Simulation summary

| crystal | system | functional | remark | result |
|---|---|---|---|---|
| Hf(NEt2)4 adsorbed on dried amorphous SiO2, with strained, exposed Si and 1.4 free OH per nm² | undissociated, 0.34 molecules/nm² | ωB97M-V//r2SCAN+rVV10 | the same calculation in r2SCAN+rVV10 missed its lab check; one small patch, and a learned potential made the glass; the surface is metastable, as it has a lower form; at best metastable, as a reacted form is lower in r2SCAN+rVV10 | adsorption energy (negative if bound) -1.70 eV |
| NH adsorbed on the fluorinated m-HfO<sub>2</sub>(-111) surface with a surface F density of 18.3 nm⁻² | undissociated, 0.76 molecules/nm² | HSE06-D3//r2SCAN+rVV10 | not checked against measurements; the surface is metastable, as it has a lower form; a bond of the surface opens | adsorption energy (negative if bound) -1.66 eV |
| H<sub>2</sub>O on GaN(0001) where each top Ga atom carries either NH<sub>2</sub> (three in four) or NH<sub>3</sub> (one in four) | undissociated, 0.95 molecules/nm² | r2SCAN+rVV10 | not checked against measurements; the slab has an unscreened polarization field | adsorption energy (negative if bound) -0.37 eV |
| PF<sub>3</sub> adsorbed on CO-precovered Ir(111) with 5.6 CO per nm² | surface cell area 1.61 nm² | optB88-vdW//rev-vdW-DF2 | the same calculation in rev-vdW-DF2 missed its lab check on clean surfaces | adsorption energy (negative if bound) -1.87 eV |
| Cu(dmap)2 adsorbed on Al-terminated θ-CuAl2(001) | dmap: 1-dimethylamino-2-propoxide | RPBE//rev-vdW-DF2 | the same calculation in rev-vdW-DF2 missed its lab check | adsorption energy (negative if bound) -2.69 eV; formation energy (against Cu(s), CH4(g), H2O(g), NH3(g) and H2(g)) 10.41 eV |
| CH3CHCH2 adsorbed on Al-terminated RuAl(100) | - | r2SCAN+rVV10//rev-vdW-DF2 | the same calculation in rev-vdW-DF2 missed its lab check | adsorption energy (negative if bound) -0.72 eV; formation energy (against CH4(g) and H2(g)) 2.45 eV |
| AlEt3 adsorbed on bare TiN(111), ending in Ti | undissociated, 1.08 molecules/nm² | vdW-DF2 | the same calculation in r2SCAN+rVV10 missed its lab check; the program warned about an electronic state; may include a change of the slab's magnetic state; counts from the monomer, though the vapour can be largely dimers; at best metastable, as a reacted form is lower in r2SCAN+rVV10 | adsorption energy (negative if bound) -1.58 eV |
| HBr adsorbed on OH-terminated amorphous Al<sub>2</sub>O<sub>3</sub> (7.2 OH nm⁻²) | undissociated, 0.90 molecules/nm² | HSE06-D3//r2SCAN+rVV10 | not checked against measurements; one small patch, and a learned potential made the glass; the surface is metastable, as it has a lower form; at best metastable, as a reacted form is lower in r2SCAN+rVV10 | adsorption energy (negative if bound) -0.54 eV |
| N<sub>2</sub> on the hydroxylated (001) facet of anatase-phase TiO<sub>2</sub> carrying 4.7 terminal OH groups per nm² | undissociated, 0.78 molecules/nm² | rev-vdW-DF2//r2SCAN+rVV10 | not checked against measurements; the real surface's reconstruction is left out | adsorption energy (negative if bound) -0.16 eV |
| HCHO adsorbed on bare Mo(110) | coverage 0.89 per nm², intact | r2SCAN+rVV10 | this method missed its lab check | adsorption energy (negative if bound) -2.68 eV |
| In(CH3)3/GaAs(110) (clean surface) | undissociated, 0.74 molecules/nm² | r2SCAN+rVV10 | this method missed its lab check; partly dissociated, with a bond stretched by over 18%; at best metastable, as a reacted form is lower in r2SCAN+rVV10 | adsorption energy (negative if bound) -1.52 eV |
| H<sub>2</sub> adsorbed on RhSi(011) (MnP type, b < a < c setting) with Si termination | - | RPBE//rev-vdW-DF2 | the same calculation in rev-vdW-DF2 missed its lab check | adsorption energy (negative if bound) 0.01 eV |
| O<sub>2</sub> on clean Pd(111) | undissociated, 0.95 molecules/nm² | RPBE | the same calculation in r2SCAN+rVV10 missed its lab check | adsorption energy (negative if bound) -0.35 eV |
| HCl adsorbed on the silicon-terminated (112) face of tetragonal MoSi<sub>2</sub> already covered with 14.5 oxygen atoms per square nanometer | surface cell area 1.24 nm² | rev-vdW-DF2 | this method missed its lab check on clean surfaces; the surface itself rearranges; the layer has a lower arrangement that the search missed; may include a further rebuilding of the surface | adsorption energy (negative if bound) -0.29 eV; change in adsorption energy from the clean surface (positive if weaker) -0.02 eV |
| WCl<sub>5</sub> on Si(100)-(2×1) with each dimer atom capped by a single Cl | undissociated, 0.85 molecules/nm² | rev-vdW-DF2//r2SCAN+rVV10 | not checked against measurements | adsorption energy (negative if bound) -0.35 eV |
| SiH<sub>4</sub> adsorption complex on an isolated two-dimensional WS<sub>2</sub> single layer | undissociated, 0.72 molecules/nm² | RPA+rSE@PBEsol//r2SCAN+rVV10 | not checked against measurements | adsorption energy (negative if bound) -0.18 eV |
| O<sub>2</sub> on the fluorinated (111) surface of bixbyite Y<sub>2</sub>O<sub>3</sub> carrying 3.1 bridging F atoms per nm² | undissociated, 0.52 molecules/nm² | rev-vdW-DF2//r2SCAN+rVV10 | not checked against measurements | adsorption energy (negative if bound) -0.22 eV |
| MgCp2 adsorbed on a free monolayer of MoS2, with one top S in 16 missing | undissociated, 0.72 molecules/nm² | HSE06-D3//r2SCAN+rVV10 | not checked against measurements | adsorption energy (negative if bound) -0.80 eV |
| adsorbed C<sub>2</sub>H<sub>2</sub> on Sc–Si-terminated ScSi(010) (lattice constants ordered c < a < b) | - | r2SCAN+rVV10//rev-vdW-DF2 | the same calculation in rev-vdW-DF2 missed its lab check; the program warned about an electronic state | adsorption energy (negative if bound) -2.21 eV; formation energy (against CH4(g) and H2(g)) 2.70 eV |
| H<sub>2</sub>O on clean Au(111) | undissociated, 0.86 molecules/nm² | r2SCAN+rVV10 | this method missed its lab check; the real surface's reconstruction is left out | adsorption energy (negative if bound) -0.33 eV |
| N2H4 adsorbed on bare C54-TiSi2(001) | coverage 0.64 per nm², intact | rev-vdW-DF2 | not checked against measurements; the thin slab distorts; the surface is metastable, as it has a lower form | adsorption energy (negative if bound) -1.39 eV |
| EtOH adsorbed on bare amorphous InGaZnO4 | undissociated, 0.86 molecules/nm² | HSE06-D3//r2SCAN+rVV10 | not checked against measurements; one small patch, and a learned potential made the glass | adsorption energy (negative if bound) -1.65 eV |
| TiI4 adsorbed on bare W(110) | coverage 0.88 per nm², intact | vdW-DF2 | the same calculation in r2SCAN+rVV10 missed its lab check; partly dissociated, with a bond stretched by over 18%; at best metastable, as a reacted form is lower in r2SCAN+rVV10 | adsorption energy (negative if bound) -3.08 eV |
| Al(CH<sub>3</sub>)I<sub>2</sub> adsorbate on Al<sub>3</sub>Ti(110), Al-terminated | - | RPBE//rev-vdW-DF2 | the same calculation in rev-vdW-DF2 missed its lab check; some starts fell apart, so it may be short-lived | adsorption energy (negative if bound) -1.04 eV; formation energy (against Al(s), CH4(g), HI(g) and H2(g)) -2.28 eV |
| AlCl₃ at the mono-H-terminated Ge(111) surface, one H per topmost Ge | undissociated, 0.80 molecules/nm² | HSE06-D3//r2SCAN+rVV10 | not checked against measurements; counts from the monomer, though the vapour can be largely dimers | adsorption energy (negative if bound) -0.92 eV |
| Hf(OEt)4 adsorbed on bare β-Mo2N(001) | coverage 0.69 per nm², intact | r2SCAN+rVV10 | this method missed its lab check; counts from the monomer, though the vapour can be largely dimers; the surface is metastable, as it has a lower form | adsorption energy (negative if bound) -4.58 eV |
| AlMe2(OiPr) adsorbed on bare Co(0001) | undissociated, 0.68 molecules/nm² | vdW-DF2 | the same calculation in r2SCAN+rVV10 missed its lab check; counts from the monomer, though the vapour can be largely dimers; at best metastable, as a reacted form is lower in r2SCAN+rVV10 | adsorption energy (negative if bound) -0.92 eV |
| H<sub>2</sub> adsorbed on NiSi(111) exposing both Ni and Si atoms | - | r2SCAN+rVV10//rev-vdW-DF2 | the same calculation in rev-vdW-DF2 missed its lab check | adsorption energy (negative if bound) -0.06 eV |
| Al(CH<sub>2</sub>CHCH<sub>2</sub>)(C<sub>2</sub>H<sub>5</sub>)<sub>2</sub> adsorbed on RhAl(110) exposing both Al and Rh atoms | - | rev-vdW-DF2 | this method missed its lab check | adsorption energy (negative if bound) -2.36 eV; formation energy (against Al(s), CH4(g) and H2(g)) 3.79 eV |
| trimethyl(pyrrolidino)silane adsorbed on hydroxylated monoclinic ZrO2(-111), with 4.5 bridging OH per nm² | undissociated, 0.75 molecules/nm² | HSE06-D3//r2SCAN+rVV10 | not checked against measurements | adsorption energy (negative if bound) -1.21 eV |
| CH<sub>3</sub>C(CH<sub>3</sub>)C(CH<sub>3</sub>)CH<sub>3</sub> adsorbed on the Ru(10-15) surface | - | RPBE//rev-vdW-DF2 | the same calculation in rev-vdW-DF2 missed its lab check | adsorption energy (negative if bound) -0.36 eV; formation energy (against CH4(g) and H2(g)) 4.88 eV |
| AsH<sub>3</sub> on β-Si<sub>3</sub>N<sub>4</sub>(0001) with surface coverages of 6.0 OH/nm² and 6.0 NH/nm² | undissociated, 0.67 molecules/nm² | r2SCAN+rVV10 | not checked against measurements; the surface is metastable, as it has a lower form | adsorption energy (negative if bound) -0.30 eV |